Computed values

K2AgRhI6 (P-3m1, trigonal)
functional: r2SCAN+rVV10
density: 4.62 g/cm³
energy above competing phases: 83 meV/atom
cohesive energy: 2.75 eV/atom